Calculated properties

r2SCAN predicts that tetragonal CoFe2Mn3Ni3 [P4mm, No. 99] has a magnitude of the spin polarization at the Fermi level of 43 % and a lowest energy among non-FM spin configurations, referenced to FM of 16 meV per magnetic atom.